Computed values

compound & symmetry & theory & E_mix (ref. HgSe and HgS, both F-43m) [meV/atom] \\
\hline
Hg4SeS3 & P-43m & AM05 & 4.748 \\